Q: What does r²SCAN+rVV10 give for the band of the wag of NH2 bonded to Hf and Si (mixed with the Si-N stretch of NH2 bonded to Hf and Si; the 4th highest in wavenumber of 4 such; one mode per cell) at the reacting site after the step N-H* + HfI4 → N-HfI3* + HI on β-Si3N4(0001) with 6.0 NH2/nm² and 6.0 NH/nm² (lateral cell size 1.5 nm²) (remark: not checked against measurements; the product may have lower forms; less sure, as it couples to atoms that were held)?
A: The IR intensity per cell with the field normal to the surface is 3.0 km/mol.

Q: What does rev-vdW-DF2 give for the band of the symmetric C-H stretch of CH3 bonded to Si (2 modes per cell) at the reacting site after the step O-H* + SiMe3(NC4H8) → O-SiMe2(NC4H8)* + CH4 on amorphous SiO2 with 4.1 OH per nm² (1.5 nm² cell) (remark: not checked against measurements; one small patch, and a learned potential made the glass; the product may have lower forms)?
A: The IR intensity per cell with the field normal to the surface is 1.1 km/mol.

Q: What does PBEsol give for the band of the bend of OH bonded to three Hf (the higher in wavenumber of 2 such; one mode per cell) at the reacting site after the step O-H* + O-MoO2Cl* → (O)2MoO2* + HCl (earlier: MoO2Cl2 binds at O-H and loses Cl as HCl) on hydroxylated monoclinic HfO2(-111) with terminal and bridging OH densities of 2.3 and 2.3 nm⁻² respectively (lateral cell size 1.3 nm²) (remark: not checked against measurements; other bonds also changed, which the equation doesn't show; the product may have lower forms)?
A: The IR intensity per cell with the field normal to the surface is 0.1 km/mol.

Q: What does rev-vdW-DF2 give for the band of the rock of CH2 bonded to C and Si (mixed with the rock of CH3 bonded to C; rock of CH2 bonded to two C; the higher in wavenumber of 2 such; one mode per cell) at the reacting site after the step O-H* + Si(nPr)Cl3 → O-Si(nPr)Cl2* + HCl on hydroxylated (0001) surface of α-Al2O3 at a bridging OH coverage of 15.3 nm⁻² (lateral cell size 1.4 nm²) (remark: not checked against measurements; the product may have lower forms)?
A: The IR intensity per cell with the field normal to the surface is 2.5 km/mol.

Task: estimate the rev-vdW-DF2 result for the band of the bend of IrH bonded to 9 Ir (the lower in wavenumber of 2 such; one mode per cell) at the reacting site after the step Pt(MeCp)Me3 → C9H15Pt* + H* (Pt(MeCp)Me3 dissociates at a C-H bond of the ring's methyl) on Ir(111) with no preadsorbed species (lateral cell size 1.0 nm²) (remark: not checked against measurements; the product may have lower forms).
Answer: IR intensity per cell with the field normal to the surface 0.0 km/mol

Q: What does PBEsol give for the band of the N-H stretch of NH bonded to C and two Co (one mode per cell) at the reacting site after the step aniline → NHPh* + H* (aniline dissociates at a bond to H) on bare Co(0001) (0.8 nm² cell) (remark: not checked against measurements; the product may have lower forms)?
A: The IR intensity per cell with the field normal to the surface is 1.4 km/mol.

Q: What does PBEsol give for the band of the antisymmetric Ga-O stretch of O bonded to three Ga and Zn (mixed with the Zn-O stretch of O bonded to three Ga and Zn; one mode per cell) at the reacting site before the step O-GaMe2* + H2O → O-GaMe(OH)* + CH4 (earlier: GaMe3 binds at O-H and loses Me as CH4) on OH-terminated amorphous InGaZnO4 (6.9 OH nm⁻²) (lateral cell size 1.2 nm²) (remark: not checked against measurements; one small patch, and a learned potential made the glass; noisy force constants; less sure, as it couples to atoms that were held; rough, from few k-points)?
A: The in-plane infrared intensity I_x + I_y per cell is 390 km/mol.

Q: What does r²SCAN+rVV10 give for the band of the antisymmetric deformation of CH3 bonded to Mo and Si (mixed with the umbrella of CH3 bonded to Mo and Si; the lower in wavenumber of 2 such; one mode per cell) at the reacting site after the step SiHMe3 → SiMe3* + H* on Mo(110) with no preadsorbed species (lateral cell size 1.1 nm²) (remark: not checked against measurements; the product may have lower forms)?
A: The IR intensity per cell with the field normal to the surface is 0.0 km/mol.

Q: What does r²SCAN+rVV10 give for the band of the symmetric C-H stretch of CH3 bonded to Si (3 modes per cell) at the reacting site after the step S-H* + SiMe3(NMe2) → S-SiMe3* + HNMe2 on zinc-blende ZnS(110) slab bearing two intact H2S, one SH and one H for every three surface Zn atoms (lateral cell size 1.2 nm²) (remark: not checked against measurements; the product may have lower forms)?
A: The IR intensity per cell with the field normal to the surface is 8.9 km/mol.

Task: estimate the rev-vdW-DF2 result for the band of the C-H stretch of CH bonded to two C (one mode per cell) at the reacting site before the step C5H5* + H* → CpH (earlier: CpH dissociates at a bond to H) on bare Ru(0001) (1.0 nm² cell) (remark: not checked against measurements).
Answer: IR intensity per cell with the field normal to the surface 0.7 km/mol

Task: estimate the r²SCAN+rVV10 result for the band of the rock of CH3 bonded to Si (the highest in wavenumber of 3 such; 3 modes per cell) at the reacting site after the step SiMe3(NMe2) → SiMe3* + NMe2* on InAs(110), clean surface (lateral cell size 1.6 nm²) (remark: not checked against measurements; the product may have lower forms).
Answer: IR intensity per cell with the field normal to the surface 50 km/mol

Task: estimate the r²SCAN+rVV10 result for the band of the scissor of SiH2 bonded to two Ge (one mode per cell) at the reacting site before the step SiH2* → Si* + H2(g) (bridging the two atoms of one dimer (Ge and Ge)) on otherwise H-covered Si(001)-2×1, with its top layer of Ge (lateral cell size 2.4 nm²) (remark: not checked against measurements).
Answer: IR intensity per cell with the field normal to the surface 63 km/mol

Task: estimate the PBEsol result for the band of the bend of OH bonded to three La (the 4th highest in wavenumber of 4 such; one mode per cell) at the reacting site after the step O-H* + O-HfCl3* → (O)2HfCl2* + HCl (earlier: HfCl4 binds at O-H and loses Cl as HCl) on hydroxylated hexagonal La2O3(0001), with 10.0 OH per nm² (1.2 nm² cell) (remark: not checked against measurements; one of several forms of this termination; the product may have lower forms; less sure, as it couples to atoms that were held; rough, from few k-points).
Answer: in-plane infrared intensity I_x + I_y per cell 180 km/mol

Task: estimate the PBEsol result for the band of the rock of SiH2 bonded to C and Ge (mixed with the rock of CH3 bonded to Si; one mode per cell) at the reacting site after the step SiH3CH3(g) → SiH2CH3* + H* (at two bonded surface atoms (bare Ge and bare Ge)) on otherwise H-saturated Ge(110) surface (lateral cell size 1.4 nm²) (remark: not checked against measurements; the product may have lower forms).
Answer: IR intensity per cell with the field normal to the surface 0.2 km/mol

Q: What does rev-vdW-DF2 give for the band of the in-plane vibration of H bonded to three Rh (the lower in wavenumber of 2 such; 2 modes per cell) at the reacting site after the step H2 → H* + H* (H2 dissociates at a bond to H) on Rh(111) with no preadsorbed species (lateral cell size 1.0 nm²) (remark: not checked against measurements; the product may have lower forms)?
A: The IR intensity per cell with the field normal to the surface is 0.0 km/mol.

Task: estimate the rev-vdW-DF2 result for the band of the Si-Cl stretch of Cl bonded to Si (one mode per cell) at the reacting site before the step Cl* + H* → HCl(g) (at neighbouring atoms of two dimers in one row (Si-Cl and Si-H)) on otherwise clean Si0.25Ge0.75(001)-2×1 (lateral cell size 2.5 nm²) (remark: not checked against measurements).
Answer: IR intensity per cell with the field normal to the surface 22 km/mol

Task: estimate the rev-vdW-DF2 result for the band of the bend of CH bonded to two C and Cu (mixed with the C-C stretch of CH bonded to two C and Cu; C-C stretch of CH bonded to two C; the highest in wavenumber of 8 such; 2 modes per cell) at the reacting site after the step RuCp2 → Ru(C5H5)* + C5H5* on Cu(111) with no preadsorbed species (lateral cell size 0.9 nm²) (remark: not checked against measurements; the product may have lower forms).
Answer: IR intensity per cell with the field normal to the surface 0.0 km/mol